DFT results

interstitial O near the interface of amorphous Al2O3 on amorphous InGa3Zn2O8, 1.2 Å into the amorphous Al2O3 from interface 2, bonded to 1 Ga + 1 O + 1 Zn at charge +2, bonded to 2 Al + 1 Zn at charge -2 by DFT-HSE06 (remark: one site in one model; a metastable level; the glass itself may hold the carrier; not converged with the cell's size; this method missed its lab check) → ε(0/-1) − E_VBM, a-InGa₃Zn₂O₈ 2.54 eV, thermodynamic transition level (0/-1), energy below the conduction band minimum of amorphous InGa₃Zn₂O₈ 0.32 eV, ε(0/-1) − E_VBM, a-Al₂O₃ 2.19 eV, thermodynamic transition level (0/-1), energy below the conduction band minimum of amorphous Al₂O₃ 3.25 eV